interstitial Co in amorphous TiSi2O6, charge +2, Fermi level at mid-gap, mean over cells' lowest sites
functional: DFT-r2SCAN
remark: not checked against measurements; a learned potential made the glass; the glass settled further in some cells
solution energy referenced to bulk Co: 0.07 eV
formation energy with μ_Co set to the energy of an isolated Co atom: -4.55 eV

dititanium nitride [P4_2/mnm], I bound to the N vacancy, I next to 8 Ti and 3 N, host Ti displaced off the lattice sites, including the vacancy's formation, I taken from I2 gas, removed N referred to the pure element
functional: r²SCAN+rVV10 on rescaled r²SCAN geometries
remark: not checked against measurements
solution energy E_sol excluding zero-point energy: 10.05 eV
solution energy including r2SCAN zero-point energy: 10.08 eV

zirconium diboride [P6/mmm], O bound to the Zr vacancy, O next to 2 B, including the vacancy's formation, O taken from H2O with release of H2, removed Zr referred to the pure element
functional: RPBE on rescaled r²SCAN geometries
remark: not checked against measurements
solution energy E_sol excluding zero-point energy: 7.35 eV
solution energy including r2SCAN zero-point energy: 7.15 eV

Mo3Al [Pm-3n], Sb replacing Mo
functional: PBEsol on r²SCAN geometries
remark: not checked against measurements
Sb impurity formation energy, referenced to bulk Sb and bulk Mo: 2.39 eV

Ag [Fm-3m], N trapped at a vacancy, N next to 5 Ag, including the vacancy's formation, N taken from N2 gas
functional: DFT-r2SCAN
remark: not checked against measurements; a site further from the vacancy may bind it more
solution energy E_sol excluding zero-point energy: 3.89 eV
dissolution energy including zero-point vibrational energy: 3.88 eV

tungsten disilicide [I4/mmm], P interstitial, most stable site, P next to 4 Si and 3 W, host Si displaced off the lattice sites, P taken from P2 gas
functional: RPBE on rescaled r²SCAN geometries
remark: not checked against measurements
solution energy E_sol excluding zero-point energy: 5.59 eV
solution energy including r2SCAN zero-point energy: 5.64 eV

trinickel silicide [Pm-3m], Cr replacing Si
functional: DFT-r2SCAN
remark: not checked against measurements
Cr impurity formation energy, referenced to bulk Cr and bulk Si: 2.15 eV

divanadium nitride [P-31m], Rh replacing N, the lowest of the inequivalent sites, rich limits set by the pure elements or spontaneous vacancies, ignoring other compounds
functional: RPBE on r²SCAN geometries
remark: not checked against measurements
solution energy of Rh under V-rich conditions, relative to bulk Rh: 2.88 eV
solution energy of Rh under N-rich conditions, relative to bulk Rh: 5.43 eV

Ni2Al3 [P-3m1], F bound to the Ni vacancy, F next to 2 Al, including the vacancy's formation, F taken from HF with release of H2, removed Ni referred to the pure element
functional: r²SCAN+rVV10 on rescaled r²SCAN geometries
remark: not checked against measurements
solution energy E_sol excluding zero-point energy: 1.24 eV
solution energy including r2SCAN zero-point energy: 1.18 eV

MoP [P-6m2], Be on P's site
functional: PBEsol on r²SCAN geometries
remark: not checked against measurements
Be impurity formation energy, referenced to bulk Be and bulk P: 1.64 eV

titanium disilicide [Cmcm], Hf replacing Si, the lowest of the inequivalent sites
functional: DFT-r2SCAN
remark: not checked against measurements
Hf impurity formation energy, referenced to bulk Hf and bulk Si: 0.96 eV

interstitial Mg in amorphous La2Si2O7, charge +2, Fermi level at mid-gap, mean over cells' lowest sites
functional: PBEsol on r²SCAN geometries
remark: not checked against measurements; a learned potential made the glass; the glass settled further in some cells
solution energy referenced to bulk Mg: -3.42 eV
formation energy with μ_Mg set to the energy of an isolated Mg atom: -5.14 eV

molybdenum mononitride [Pnma], Cd interstitial
functional: RPBE on r²SCAN geometries
remark: not checked against measurements; the perfect host can distort, which makes this less sure; it pushes an atom of Mo off its site
solution energy of Cd relative to bulk Cd: 10.35 eV

tantalum nitride [P-62m], Cu replacing Ta, the lowest of the inequivalent sites, rich limits set by the pure elements or spontaneous vacancies, ignoring other compounds
functional: DFT-r2SCAN
remark: not checked against measurements; may not be converged with the cell's size
solution energy of Cu under Ta-rich conditions, relative to bulk Cu: 3.56 eV
solution energy of Cu under N-rich conditions, relative to bulk Cu: 0.86 eV

aluminum [Fm-3m], Rh at a substitutional site
functional: DFT-r2SCAN
remark: not checked against measurements
solution energy of Rh relative to bulk Rh: -2.14 eV

an extra Rh atom in amorphous Al2SiO5, charge +2, Fermi level at mid-gap, mean over cells' lowest sites
functional: PBEsol on r²SCAN geometries
remark: not checked against measurements; a learned potential made the glass
solution energy referenced to bulk Rh: 4.12 eV
formation energy with μ_Rh set to the energy of an isolated Rh atom: -2.55 eV

titanium [P6_3/mmc], Fe interstitial
functional: DFT-r2SCAN
remark: not checked against measurements
solution energy of Fe relative to bulk Fe: 1.53 eV

interstitial Pd in amorphous Ru70Ta30, relaxed from the largest voids, mean over sites
functional: DFT-r2SCAN
remark: not checked against measurements; a learned potential made the glass
solution energy referenced to bulk Pd: 0.25 eV

rhodium silicide [Pnma], Re interstitial
functional: optB86b-vdW on r²SCAN geometries
remark: not checked against measurements; it pushes an atom of Rh off its site
solution energy of Re relative to bulk Re: 3.86 eV

titanium monosilicide [Pnma], Cu replacing Si
functional: optB86b-vdW on r²SCAN geometries
remark: not checked against measurements
Cu impurity formation energy, referenced to bulk Cu and bulk Si: 1.28 eV

interstitial In in amorphous La2Si2O7, charge +3, Fermi level at mid-gap, mean over cells' lowest sites
functional: PBEsol on r²SCAN geometries
remark: not checked against measurements; a learned potential made the glass
solution energy referenced to bulk In: 1.22 eV
formation energy with μ_In set to the energy of an isolated In atom: -1.51 eV

OsAl [Pm-3m], Zn replacing Os, rich limits set by the pure elements or spontaneous vacancies, ignoring other compounds
functional: PBEsol on r²SCAN geometries
remark: not checked against measurements
solution energy of Zn under Os-rich conditions, relative to bulk Zn: 0.33 eV
solution energy of Zn under Al-rich conditions, relative to bulk Zn: -0.38 eV

tungsten mononitride [Pm-3m], S interstitial, most stable site, S takes a site of N and pushes that atom out, S next to 4 W and 8 N, host N displaced off the lattice sites, S taken from S2 gas
functional: RPBE on rescaled r²SCAN geometries
remark: not checked against measurements; the lowest interstitial has a host atom off its site, which may take a high barrier to reach; in the undisturbed crystal it would dissolve less, bind to vacancies more strongly and perhaps move faster
solution energy E_sol excluding zero-point energy: 2.66 eV
solution energy including r2SCAN zero-point energy: 2.71 eV

platinum dialuminide [Fm-3m], Ar interstitial, most stable site, Ar takes a site of Pt and pushes that atom out, Ar next to 8 Al and 1 Pt, host Pt displaced off the lattice sites, Ar taken from Ar gas
functional: RPBE on rescaled r²SCAN geometries
remark: not checked against measurements; the lowest interstitial has a host atom off its site, which may take a high barrier to reach; in the undisturbed crystal it would dissolve less, bind to vacancies much more strongly and perhaps move faster
solution energy E_sol excluding zero-point energy: 4.89 eV
solution energy including r2SCAN zero-point energy: 4.91 eV